Computed values

Ba-Sr-Zn-In compound BaSrZn2In2 (P-3m1)
functional: r²SCAN
electrons per atom (filled shells, Ba 5p): 6.0
band centre from the Fermi level (filled shells, Ba 5p): -14.04 eV
electrons per atom (filled shells, Zn 3d): 10
band centre from the Fermi level (filled shells, Zn 3d): -7.16 eV
electrons per atom (filled shells, In 5s): 1.6
band centre from the Fermi level (filled shells, In 5s): -5.30 eV

Fe3Al2Si (iron aluminum silicide) (P-3m1)
functional: r²SCAN
field gradient Vzz (Al): 0.27 ×10²¹ V/m²
field gradient's asymmetry (Al): 0.27
quadrupole coupling size (Al): 0.963 MHz
highest NQR line (Al): 0.285 MHz
field gradient Vzz (Si): 1.33 ×10²¹ V/m²
field gradient's asymmetry (Si): 0.62

CsAcCdTe3 (cesium actinium cadmium telluride) (Cmcm)
functional: r2SCAN+rVV10
nearest neighbours (Cd–Te): 2.81 Å
nearest neighbours (Ac–Te): 3.31 Å
nearest neighbours (Cs–Te): 3.83 Å

K2Li2ZrS4 (potassium lithium zirconium sulfide) (C2/m)
functional: HSE
calculated band gap: 2.22 eV

KCaCuH4 (P21/m)
functional: r²SCAN
field gradient Vzz (K): -1.66 ×10²¹ V/m²
field gradient's asymmetry (K): 0.92
quadrupole coupling size (K): 2.42 MHz
highest NQR line (K): 1.37 MHz
field gradient Vzz (Ca): -1.24 ×10²¹ V/m²
field gradient's asymmetry (Ca): 0.12

RbCu3O2 (rubidium copper oxide) (P-3m1)
functional: r2SCAN shifted to the HSE06 gap
onset of direct absorption at 1 per μm: 2.82 eV
calculated onset above band gap: 0.08 eV
onset of direct absorption at 10 per μm: 3.54 eV
direct absorption at 589 nm: 0.00 per μm
efficiency of an ideal solar cell 0.5 μm thick by direct absorption: 6.4 %

LaIr4In2Ge4 (lanthanum iridium indium germanide) (I-42m), Mössbauer signal from 193Ir nuclei
functional: r²SCAN
isomer shift against Ir metal (Ir): -0.39 mm/s

MgGaBi2 (P4/mmm)
functional: r2SCAN+rVV10
band centre from the Fermi level (filled shells, Bi 6p): -2.88 eV

W-Mo compound WMo11 (Immm)
functional: r²SCAN
volume: 15.7 Å³ per atom

TaMoSe4 (tantalum molybdenum selenide) (P-6m2)
functional: r2SCAN+rVV10
states at the Fermi level: 0.25 per eV per atom

K2CeCu2Se4 (C2/m)
functional: r2SCAN+rVV10
mean electron mass: 25.00 electron masses

Rh-Ir-Pt compound Rh3Ir3Pt (R-3)
functional: r²SCAN
nearest neighbours (Ir–Ir): 2.68 Å
nearest neighbours (Rh–Ir): 2.69 Å
nearest neighbours (Ir–Pt): 2.72 Å